Calculated properties

formula & symmetry & system & method & remark & result \\
\hline
zinc-blende GaP & F-43m & W on Ga's site, charge +1, spin 1, about Td symmetry, nucleus: P with 4 Ga at 2.35 to 2.37 Å, 4.54 Å from the atom with the most spin, mean of 12 alike & r²SCAN on HSE06 geometries & - & net spin on the atom (in its Voronoi cell) 0.005 electrons \\
interstitially incorporated Au in amorphous La2O3 & - & for q = 0, averaged over cells with only the lowest-energy site of each counted & r2SCAN meta-GGA & not checked against measurements; a learned potential made the glass; charge or spin leaves the guest in some cells; the glass settled further in some cells & solution energy (against bulk Au) 2.17 eV; solution energy (against a free Au atom) -1.26 eV \\
α-quartz SiO2(10-10) with 7.6 × 10¹⁴ vicinal silanols cm⁻² & - & etch step (*O)SiF3 + HF(g) + H2O(g) → *OH + H2O(g) + SiF4(g) (HF breaking the last Si-O back bond, with H2O as the proton's relay; once the site has reacted with 2 HF), simulation cell of 1.31 nm² & r²SCAN+rVV10 & - & change in the cell's outward dipole (after the step, with any gaseous product gone, from the surface before the step) -0.04 e Å \\
hafnon (hafnium silicate) & - & P_Si-P_Si pair, lowest-energy configuration for each charge state & HSE06 hybrid DFT & not checked against measurements & lowest principal value of the elastic dipole (positive if it expands the crystal) (charge 0) 3.0 eV; middle principal value of the elastic dipole (positive if it expands the crystal) (charge 0) 3.3 eV; highest principal value of the elastic dipole (positive if it expands the crystal) (charge 0) 7.3 eV \\
cubic gallium arsenide & - & O_As-Be_Ga pair, charge -1, spin 1/2, about Cs symmetry, nucleus: Ga with 3 As at 2.46 Å, with the most spin & HSE06 hybrid DFT & this charge is never the stable one; the isotropic part lacks core polarization & principal ⁶⁹Ga hyperfine value (smallest in size) 1761 MHz; principal ⁶⁹Ga hyperfine value (middle in size) 1762 MHz; principal ⁶⁹Ga hyperfine value (largest in size) 1998 MHz \\
MgO(111) after surface hydroxylation, with 13.1 OH/nm² in bridging positions & - & C atom (bonded to 2 F, and to O of the surface) of intact adsorbed CF2, areal coverage of 1.09 per square nanometer & r²SCAN on r²SCAN+rVV10 geometries & at best metastable, as a reacted form is lower & Bader charge of C (ground state) 1.19 e; Bader charge of C (with the core hole, counting its charge) 0.74 e; adsorbate's gain of Bader electrons with the core hole (which overstates the charge transfer) 0.63 \\
Si(100)-(2×1), with one F on each dimer atom & - & C atom (bonded to 3 H and N; C-N 1.45 Å; one of 4 alike) of intact adsorbed ZrCp(NMe2)3, coverage 0.85 per nm² & r²SCAN ΔSCF on r²SCAN+rVV10 geometries & its lab check passed, but had no case like this; at best metastable, as a reacted form is lower & core-level C 1s binding energy (from the vacuum level of the adsorbate-free surface, calibrated to one measured line) 291.46 eV \\
platinum & Fm-3m & pure shear stress on the (110) plane in the [1-10] direction & r2SCAN meta-GGA & a lower, probably false magnetic state was set aside; sensitive to the electronic smearing & true shear stress (at 1.4% shear strain) 0.59 GPa; true shear stress (at 3.5% shear strain) 1.43 GPa \\
the aqueous cleavage of the Si-Cl bond of Si(SiH3)3-Cl (a cluster model of silicon after a halogen's etch) by HF & - & 6 further explicit waters, etchant at 1 mol/L, associative path & ωB97M-V/SMD//B3LYP-D4 & this method missed its lab check; rough, as its top isn't a saddle & Gibbs energy barrier at 25 °C (largest rise from the reactants or any minimum reached first) 30.8 kJ/mol; log10 of the Eyring rate per bond in s⁻¹ (25 °C, 1 mol/L of etchant) 7.4; log10 of the second-order Eyring rate constant per bond in L mol⁻¹ s⁻¹ (25 °C, dilute limit) 7.4 \\
CuAl2 & I4/mcm & Cl-O pair (Cl off-centre on a vacant Al site and interstitial O), θ phase structure, 96-site supercell & PBEsol on rescaled r²SCAN geometries & not checked against measurements; the lone Cl has another site of nearly the same energy; may include binding to the vacancy beside Cl; only an order of magnitude, with no vibrational entropy & log10 of the equilibrium pairing constant (the pairs' concentration over the product of the lone atoms', all per host atom, in dilute solution at 100 °C) 5.7; log10 of the equilibrium pairing constant (the pairs' concentration over the product of the lone atoms', all per host atom, in dilute solution at 400 °C) 3.4 \\
monoclinic hafnium oxide & - & H_i-Si_Hf pair, total magnetic moment 1 μB for q = 0 and 0 μB for q = -1 & DD-r²SCAN & one charge is never the lowest (negative U); one vibration describes it poorly; such barriers missed their lab check, and real ones can be far lower & classical capture barrier from the configuration-coordinate curves (electron capture at charge 0) 0.34 eV; Marcus capture barrier (electron capture at charge 0) 0.12 eV \\
gaseous Zr(NCO)(NMe2)3⁻ & - & doublet, anion of: tris(dimethylamido)(isocyanato)zirconium & ωB97X-D3(BJ) & - & Hirshfeld charge on the Zr atom 0.56 e; Hirshfeld charge on the isocyanato ligand -0.53 e; least positive Hirshfeld charge on one dimethylamido ligand -0.36 e; most positive Hirshfeld charge on one dimethylamido ligand -0.34 e; Hirshfeld spin population on the Zr atom 0.76; Hirshfeld spin population on the isocyanato ligand 0.05 \\
adsorbate-free Mo(110) & - & surface Mo atom (bonded to 10 Mo, and to Ni of the adsorbate; level with the adsorbate-free surface's top heavy atom) beside intact adsorbed NiCp2, areal coverage of 0.89 per square nanometer & RPBE ΔSCF on r²SCAN+rVV10 geometries & its lab check passed, but had no case like this; partly dissociated, with a bond stretched by over 18%; at best metastable, as a reacted form is lower & core-level Mo 3d5/2 binding energy (from the Fermi level, calibrated to one measured line) 227.69 eV; core-level Mo 3d5/2 binding-energy shift (relative to the substrate's own line) -0.21 eV \\
the reaction NiCl2* → NiCl* + Cl* on Ni-terminated δ-Ni2Si(100) (axes b < a < c) precovered with 11.5 H per nm² & - & 1.05 nm² cell & harmonic transition-state theory on optB88-vdW//rev-vdW-DF2 & the same calculation in rev-vdW-DF2 missed its lab check on clean surfaces' barriers & log10 of the forward rate constant in s⁻¹ (200 °C) 9.7; log10 of the forward rate constant in s⁻¹ (300 °C) 10.2; log10 of the forward rate constant in s⁻¹ (400 °C) 10.6; log10 of the reaction probability per collision from the gas (300 °C, if the layer doesn't block it) 0.0 \\
O vacancy with added NH near the interface of amorphous Al2O3 on β-Ga2O3(-201) & - & d_int = 1.1 Å (in a-Al2O3, from interface #1) & HSE06 hybrid DFT & one site in one model; the passivant doesn't stay bonded at the defect; this method missed its lab check & isotropic N-14 hyperfine coupling of the atom with the most spin (charge state +1) 25.5 MHz \\
rutile TiO2 & P42/mnm & vanadium (V, which isn't a vacancy) on Ti's site, charge 0, spin 1/2, about C2v symmetry, nucleus: Ti with 6 O at 1.90 to 2.01 Å, 2.92 Å from the atom with the most spin, mean of 2 alike & DD-PBE0 on HSE06 geometries & its structure isn't quite that of the measured centre & net spin on the atom (in its Voronoi cell) 0.008 electrons \\
aqueous cleavage of the Si-O bond of SiF-O at a corner of the prism Si6O9, on the edge between its two triangles, whose other corners bear H (a cluster model of SiO2) by F⁻ & - & 3 additional explicit water molecules, 1 M etchant, associative mechanism & ωB97M-V/SMD//B3LYP-D4 & this method missed its lab check; the change with temperature is unreliable & Gibbs energy barrier at 80 °C (largest rise from the reactants or any minimum reached first) 61.7 kJ/mol; log10 of the Eyring rate per bond in s⁻¹ (80 °C, 1 mol/L of etchant) 3.7 \\
gas-phase protolysis YCp3 + HCOOH → Y(HCOO)Cp2 + CpH & - & - & ωB97M-V//ωB97X-D3(BJ) & this method missed its lab check on activation energies & activation enthalpy at 298 K (from separated reactants, singlet path) -25.8 kJ/mol \\
α-Al2O3 & R-3c & interstitial Ta, charge +2, spin 1/2, about Ci symmetry, nucleus: O with 4 Al at 1.88 to 2.20 Å and 1 Ta at 2.11 Å, 2.11 Å from the atom with the most spin, mean of 2 alike & DD-PBE0 on HSE06 geometries & this charge is never the stable one & isotropic ¹⁷O hyperfine coupling a 0.92 MHz; axial ¹⁷O hyperfine coupling b (A∥ = a + 2b) -5.58 MHz; net spin on the atom (in its Voronoi cell) 0.055 electrons \\
dissociation of adsorbed Al(CH2CHCH2)Cl into adsorbed AlCl and CH2CHCH2 on the Al-terminated NiAl(100) surface & - & - & harmonic transition-state theory on optB88-vdW//rev-vdW-DF2 & the same calculation in rev-vdW-DF2 missed its lab check on barriers; the saddle has no imaginary mode on a rigid slab; the barrier may be too low, as DFT didn't follow the whole path & log10 of the forward rate constant in s⁻¹ (200 °C) 10.0; log10 of the forward rate constant in s⁻¹ (300 °C) 10.4; log10 of the forward rate constant in s⁻¹ (400 °C) 10.7; log10 of the backward rate constant in s⁻¹ (300 °C, per site at unit coverages) 3.1 \\
HfZrO4 & Pc & Ta on Hf's site next to Y on Zr's site, polar orthorhombic phase, Hf and Zr in alternate (001) planes, charge +1, spin 1/2, about C1 symmetry & DD-PBE0 on HSE06 geometries & a lower, rearranged state exists & net spin on all the Hf atoms -0.03 electrons; net spin on all the O atoms 1.04 electrons; net spin on all the Ta atoms 0.00 electrons; net spin on all the Y atoms 0.00 electrons; net spin on all the Zr atoms -0.01 electrons \\
adsorbate-free Pd(111) & - & surface Pd atom (bonded to 2 H and 9 Pd; 0.1 Å above the adsorbate-free surface's top heavy atom) beside reacted H2 (split into 2 × H (on Pd)), areal coverage of 0.95 per square nanometer & PBEsol ΔSCF on r²SCAN+rVV10 geometries & other products may be lower & core-level Pd 3d5/2 binding energy (from the Fermi level, calibrated to one measured line) 335.21 eV; core-level Pd 3d5/2 binding-energy shift (relative to the substrate's own line) 0.13 eV \\
HCOOH* → HCOO* + H* on Ir(111) already carrying 7.8 × 10¹⁴ Cl adatoms/cm² & - & in-plane cell area 1.03 nm² & rev-vdW-DF2 & this method missed its lab check on clean surfaces' barriers; the search may have missed a lower arrangement of the layer & activation barrier from the adsorbed reactant 1.01 eV; reverse activation barrier from the separately adsorbed products 0.87 eV; energy of the transition state relative to the gas-phase reactant 0.72 eV \\
tetragonal (P42/nmc) Hf0.5Zr0.5O2 with Mg on 6.25% of the cation sites and Ta on 12.5% of the cation sites & - & stress-free, one quasi-random Hf13Zr13Ta4Mg2O64 cell & GGA-PBEsol & not checked against measurements; the tetragonal cell is distorted, and is tetragonal only on average & mean optical permittivity 5.36 \\